First-principles data

Within r2SCAN+rVV10, brucite-type CdO2H2 is found to have an electron density-of-states effective mass of 0.34 m₀, an effective density of states at the conduction band edge at 300 K of 5e+18 cm^-3, an energy separation to the next conduction band of 4.42 eV, a mh* of 1.2 m₀, a hole density-of-states effective mass of 4.5 m₀ and an effective density of states for holes at T = 300 K of 2.4e+20 cm^-3.